Computed values

A neutral vacant Ge site (site 1 of 14) in ordered Sn0.0625Ge0.875Si0.0625 (space group R3m) (48-atom supercell, referenced to the pure elements) was studied in rev-vdW-DF2 (remark: doubtful: it includes the strain energy of another functional's geometry), where its formation energy E_f equals 1.81 eV.
Mn2Fe5Co (space group I4mm) was studied in MEAM (force field), where its V/N equals 11.7 Å3/atom.
Within r²SCAN+rVV10, Ca2Pd6Sb (space group C2/m) is found to have a ΔE_f of -0.62 eV per atom.
Y substituting for In (6-fold site) in Ni2In3 (space group P-3m1) (5.56% Y) was studied in r²SCAN, where its a equals 4.421 Å, its lattice constant c equals 5.280 Å, its doped-site bond distance d_avg, averaged over the 6 nearest neighbours equals 2.723 Å and its relative change in volume per atom equals 1.595 %.
Within MACE-MPA-0 (machine-learned potential), La2YLuO6 (space group R3) is found to have an aggregate shear-wave velocity V_S of 2.726 km/s and a Debye temperature (elastic) of 361.1 K.
Within MACE-MPA-0 (machine-learned potential), a (1 1 0)-oriented surface of Ag5Cu4 (space group I4/mmm) (d_slab = 8.0 Å) is found to have a specific surface energy of 0.95 J m⁻².
Ti3Ir2PdZnIn2 (space group Amm2) was studied in HSE, where its calculated bandgap energy equals 0.00 eV.
Within r²SCAN, Nb2Ru2Al (space group C2/m) is found to have a unit cell dimension b of 5.431 Å, a lattice constant c of 4.258 Å, a crystal density of 8.450 g/cm^3, an average nearest-neighbour interatomic distance of 2.566 Å and an avg. distance from Ru to its 10 NNs of 2.709 Å.
Within WC, a (1 1 0)-oriented surface of Au5Zn4Al (space group P4/mmm) (d_slab = 4.5 Å) (remark: doubtful: it includes the strain energy of another functional's geometry) is found to have a specific surface energy of 1.26 J m⁻².
Within TM, a (1 1 0)-oriented surface of Ra2LaOsO6 (space group Fm-3m) (d_slab = 12.2 Å) (remark: not the ground state) is found to have a work function Φ of 2.87 eV.
Within DD-PBE0, Mg4Zn3O7 (space group R3) is found to have a calculated max. energy gap near E_F of 5.121 eV and a calculated gap between the highest occupied and lowest unoccupied levels of 5.121 eV.
A (10-10)-oriented surface of VIrGa (space group P-62m) (d_slab = 6.2 Å) was studied in HISS (remark: doubtful: the cells may be in different spin or electronic states, so their differences needn't come from the stated change), where its density of states within about 0.2 eV of the Fermi energy equals 0.358 states/eV per atom.